When NaS$_{2}$Sm in R-3m is calculated with HSE06 (remark: 4f levels left out), the calculated least direct gap is 3.76 eV. When Cl$_{4}$GdLi in I4$_{1}$/a is calculated with HSE06, the calculated least direct gap is 5.80 eV.